Computed values

Within r2SCAN+rVV10, the band of the rock of CH2 bonded to C and Mo (mixed with the rock of CH3 bonded to C; one mode per cell) at the reacting site after the step O-MoCl4* + BEt3 → O-MoEtCl3* + BEt2Cl (earlier: MoCl5 binds at O-H and loses Cl as HCl) on α-cristobalite SiO2(101) with 4.9 single silanols per nm² (1.6 nm² cell) (remark: the product may have lower forms) is found to have a share of the named motion in the band of 77 %.